Computed values

Si(001)-2×1 with adsorbed H on all spectator sites, band of the rock of SiH2 bonded to Cl and Si (mixed with the motion of the slab's own bonds; one mode per cell) at the reacting site after the step SiH2Cl2(g) → SiH2Cl* + Cl* (at the two atoms of one dimer (bare Si and bare Si)), 2.4 nm² cell | PBEsol (remark: not checked against measurements; the product may have lower forms) | infrared band strength per cell for out-of-plane polarisation: 0.0 km/mol
OH-terminated amorphous SiO$_{2}$ (4.1 OH nm⁻²), band of the Si-O stretch of OH bonded to Si (mixed with the motion of the slab's own bonds; one mode per cell) at the reacting site before the step O-H* + SiMe3(OEt) → O-SiMe3* + EtOH, 1.5 nm² cell | PBEsol (remark: not checked against measurements; one small patch, and a learned potential made the glass; less sure, as it couples to atoms that were held) | infrared band strength per cell for out-of-plane polarisation: 5.9 km/mol
hydroxylated (-111) surface of monoclinic HfO$_{2}$ with 2.3 terminal OH/nm² and 2.3 bridging OH/nm², band of the antisymmetric deformation of CH3 bonded to O (6 modes per cell) at the reacting site after the step O-H* + Hf(OMe)4 → O-Hf(OMe)3* + MeOH, 1.3 nm² cell | r2SCAN+rVV10 (remark: not checked against measurements; the product may have lower forms) | infrared band strength per cell for out-of-plane polarisation: 3.7 km/mol
Ge(100)-(2×1), with one H on each dimer atom, band of the antisymmetric C-H stretch of CH3 bonded to N (the lower in wavenumber of 2 such; 9 modes per cell) at the reacting site after the step Ge-H* + Hf(NMe2)4 → Ge-Hf(NMe2)3* + HNMe2, 1.3 nm² cell | PBEsol (remark: not checked against measurements; the product may have lower forms; rough, from few k-points) | integrated IR absorption intensity per cell, summed over both in-plane polarisations: 430 km/mol
(0001)-oriented α-Al$_{2}$O$_{3}$ with a bare surface, band of the rock of CH3 bonded to Si (mixed with the antisymmetric Si-C stretch of CH3 bonded to Si; the 3rd highest in wavenumber of 3 such; 2 modes per cell) at the reacting site after the step SiMe3(NMe2) → SiMe3* + NMe2*, 1.4 nm² cell | PBEsol (remark: not checked against measurements; the product may have lower forms; rough, from few k-points) | integrated IR absorption intensity per cell, summed over both in-plane polarisations: 9.1 km/mol
β-Si3N4(0001) with 6.0 NH2 and 6.0 NH per nm², band of the antisymmetric Mo-Cl stretch of Cl bonded to Mo (mixed with the skeletal bend at Mo bonded to four Cl and N; one mode per cell) at the reacting site before the step N-MoCl4* + NH3 → N-MoCl3(NH2)* + HCl (earlier: MoCl5 binds at N-H and loses Cl as HCl; one surface proton had also moved), 1.5 nm² cell | rev-vdW-DF2 (remark: not checked against measurements; less sure, as it couples to atoms that were held) | infrared band strength per cell for out-of-plane polarisation: 0.0 km/mol
OH-terminated amorphous InGaZnO$_{4}$ (6.9 OH nm⁻²), band of the O-H stretch of OH bonded to Ga (one mode per cell), 1.2 nm² cell | PBEsol (remark: not checked against measurements; one small patch, and a learned potential made the glass; rough, from few k-points) | integrated IR absorption intensity per cell, summed over both in-plane polarisations: 16 km/mol
hydroxylated MgO(111), with 13.1 bridging OH per nm², band of the rock of CH3 bonded to Si (mixed with the antisymmetric Si-C stretch of CH3 bonded to Si; the 3rd highest in wavenumber of 3 such; 2 modes per cell) at the reacting site after the step O-H* + SiMe3(NMe2) → O-SiMe3* + HNMe2, 0.9 nm² cell | rev-vdW-DF2 (remark: not checked against measurements; the product may have lower forms) | infrared band strength per cell for out-of-plane polarisation: 0.0 km/mol
(-111) facet of monoclinic ZrO$_{2}$ hydroxylated to 4.5 bridging OH sites per nm², band of the bend of OH bonded to Hf and Zr (the highest in wavenumber of 3 such; one mode per cell) at the reacting site after the step O-H* + HfCl4 → O-HfCl3* + HCl, 1.3 nm² cell | r2SCAN+rVV10 (remark: not checked against measurements; the product may have lower forms) | infrared band strength per cell for out-of-plane polarisation: 55 km/mol
fluorinated hexagonal La2O3(0001), with 15.0 F per nm², band of the skeletal bend at La bonded to five F and three O (mixed with the antisymmetric La-F stretch of F bonded to three La; skeletal bend at La bonded to six F and two O; the lower in wavenumber of 2 such; one mode per cell), 1.2 nm² cell | PBEsol (remark: not checked against measurements; one of several forms of this termination) | infrared band strength per cell for out-of-plane polarisation: 5.1 km/mol